Computed values

When the gas-phase dissociative ionization e⁻ + Nb(NEt2)3 → Nb(NEt2)2⁺ (rearranged) + NEt2 + 2 e⁻ is calculated with ωB97M-V//ωB97X-D3(BJ) (remark: not checked against measurements), the thermodynamic threshold (T = 0 K) is 8.78 eV. When a free-standing 0.76 nm thick (100) film of Rh (Fm-3m) (4 atomic layers) is calculated with r²SCAN (remark: magnetic here, unlike the bulk, perhaps spuriously; functionals differ widely on its moments), the electronic density of states at the Fermi energy, N(EF) is 1.39 states/(eV atom).